Br7 Mn2 Rb3 (I4/mmm) | HSE06 hybrid DFT (remark: not the ground state) | unit-cell parameter a: 5.398 angstrom | lattice parameter c: 27.70 angstrom | density: 3.808 g cm⁻³ | mean nearest-neighbour distance: 2.900 angstrom | minimum interatomic distance: 2.632 angstrom
Ag2 Al1 (P2/m), Li at the Ag position (Li_{Ag}) (next to 10 Ag and 2 Al), 1-in-16 replacement | r2SCAN meta-GGA | unit-cell parameter a: 4.927 angstrom | lattice parameter b: 2.878 angstrom | lattice parameter c: 7.129 angstrom | average nearest-neighbor distance at the 12-coordinate dopant site: 2.843 angstrom | relative change in volume per atom: -0.926 %
Lu2 O4 Zn1 (C2/m), Al at the Zn position (Al_{Zn}), 1-in-4 replacement | HSE06 hybrid DFT | unit-cell parameter a: 13.10 angstrom | lattice parameter b: 3.529 angstrom | lattice parameter c: 9.467 angstrom | average nearest-neighbor distance at the 2-coordinate dopant site: 1.747 angstrom | relative change in volume per atom: 0.150 %
ScAg3As2O7N (Cm), far pair | HSE06 hybrid DFT | unit-cell parameter a: 16.40 angstrom | lattice parameter b: 5.781 angstrom | lattice parameter c: 9.132 angstrom | minimum N–N separation: 4.116 angstrom
N6 Nb1 Ti3 Zr2 (Pm) | r2SCAN meta-GGA | unit-cell parameter a: 5.383 angstrom | lattice parameter b: 3.095 angstrom | lattice parameter c: 7.625 angstrom
A15 V3Si (Pm-3n), Be at the Si position (Be_{Si}), 1-in-8 replacement | r2SCAN meta-GGA | unit-cell parameter a: 4.674 angstrom | average nearest-neighbor distance at the 12-coordinate dopant site: 2.602 angstrom | relative change in volume per atom: -0.535 %
Al1 Rh7 (Fm-3m), Au at the Rh position (Au_{Rh}) (next to 2 Al and 10 Rh), 1-in-28 replacement | r2SCAN meta-GGA | unit-cell parameter a: 7.608 angstrom | average nearest-neighbor distance at the 12-coordinate dopant site: 2.730 angstrom | relative change in volume per atom: 0.823 %
MgY2HfO6 (P21/c) | HSE06 hybrid DFT | unit-cell parameter a: 5.390 angstrom | lattice parameter b: 5.657 angstrom | lattice parameter c: 9.502 angstrom
ordered Rh2ZnSn0.5Si0.5 (P4/mmm) | r2SCAN meta-GGA | unit-cell parameter a: 4.135 angstrom | lattice parameter c: 6.498 angstrom
MoPt6Ni5 (Cmmm), Ga substituting for Pt (next to 2 Mo, 6 Ni and 4 Pt), 1 in 18 | GGA-PBEsol | unit-cell parameter a: 3.793 angstrom | lattice parameter b: 11.34 angstrom | lattice parameter c: 7.324 angstrom | average nearest-neighbor distance at the 12-coordinate dopant site: 2.627 angstrom | relative change in volume per atom: -0.314 %
U3Fe2Si7 (P2/m), La substituting for U (next to 2 Fe and 12 Si), 1 in 6 | GGA-PBEsol | unit-cell parameter a: 3.973 angstrom | lattice parameter b: 3.983 angstrom | lattice parameter c: 12.32 angstrom | average nearest-neighbor distance at the 14-coordinate dopant site: 2.941 angstrom | relative change in volume per atom: 2.355 %
Al2BAs3 (I-4m2) | r2SCAN meta-GGA | unit-cell parameter a: 3.776 angstrom | lattice parameter c: 16.59 angstrom
Pd3In7 (Im-3m), Au substituting for Pd, 1 in 12 | r2SCAN meta-GGA | unit-cell parameter a: 9.520 angstrom | average nearest-neighbor distance at the 9-coordinate dopant site: 2.872 angstrom | relative change in volume per atom: 0.644 %
C3 Hf4 N4 Ti3 (R3m), B at the C position (B_{C}) (site 3 of 3), 11.1% B doping | r2SCAN meta-GGA | unit-cell parameter a: 3.169 angstrom | lattice parameter c: 53.85 angstrom | average nearest-neighbor distance at the 6-coordinate dopant site: 2.242 angstrom | relative change in volume per atom: 0.559 %
Cu3Au-type TiPt3 | r2SCAN meta-GGA | unit-cell parameter a: 3.921 angstrom; vs measured: a = 3.916 Å (L1_2)
Ag1 Cu7 (Fmmm), Au at the Ag position (Au_{Ag}), 1-in-4 replacement | r2SCAN meta-GGA | unit-cell parameter a: 5.198 angstrom | lattice parameter b: 7.219 angstrom | lattice parameter c: 10.43 angstrom | average nearest-neighbor distance at the 12-coordinate dopant site: 2.618 angstrom | relative change in volume per atom: 0.152 %
Ge1 Hf1 Ti1 (P4/nmm), Nb at the Hf position (Nb_{Hf}), 1-in-8 replacement | r2SCAN meta-GGA | unit-cell parameter a: 3.774 angstrom | lattice parameter c: 7.359 angstrom | average nearest-neighbor distance at the 5-coordinate dopant site: 2.747 angstrom | relative change in volume per atom: -1.021 %
Ta2N (P-31m), Sc substituting for Ta, 1 in 18 | r2SCAN meta-GGA | unit-cell parameter a: 5.299 angstrom | lattice parameter c: 4.934 angstrom | average nearest-neighbor distance at the 3-coordinate dopant site: 2.191 angstrom | relative change in volume per atom: 0.422 %
Ba2 La1 O6 Ta1 (C2/m) | r2SCAN meta-GGA | unit-cell parameter a: 10.53 angstrom | lattice parameter b: 6.094 angstrom | lattice parameter c: 6.169 angstrom
Ba2 S4 V1 (P21/m), In at the vanadium position (In_{V}), 1-in-4 replacement | r2SCAN meta-GGA | unit-cell parameter a: 6.879 angstrom | lattice parameter b: 6.799 angstrom | lattice parameter c: 8.960 angstrom | average nearest-neighbor distance at the 4-coordinate dopant site: 2.441 angstrom | relative change in volume per atom: 1.810 %
Br1 Cl2 Cs4 H1 (P2/m), Rb at the Cs position (Rb_{Cs}) (next to 2 Br, 3 Cl and 1 H), 1-in-16 replacement | r2SCAN meta-GGA | unit-cell parameter a: 8.547 angstrom | lattice parameter b: 4.921 angstrom | lattice parameter c: 8.559 angstrom | average nearest-neighbor distance at the 6-coordinate dopant site: 3.386 angstrom | relative change in volume per atom: -1.114 %
Au4 Ti1 (C2/m), Li at the Au position (Li_{Au}), 1-in-24 replacement | r2SCAN meta-GGA | unit-cell parameter a: 9.223 angstrom | lattice parameter b: 3.981 angstrom | lattice parameter c: 6.516 angstrom | average nearest-neighbor distance at the 12-coordinate dopant site: 2.848 angstrom | relative change in volume per atom: -0.673 %
C1 Mn1 N2 (R-3m), O at the N position (O_{N}), 1-in-16 replacement | r2SCAN meta-GGA | unit-cell parameter a: 3.311 angstrom | lattice parameter c: 14.38 angstrom | mean distance between the dopant and the closest atom: 1.213 angstrom | relative change in volume per atom: -0.124 %
Sn1 Te4 Ti1 (I-4) | r2SCAN meta-GGA | unit-cell parameter a: 6.274 angstrom | lattice parameter c: 11.51 angstrom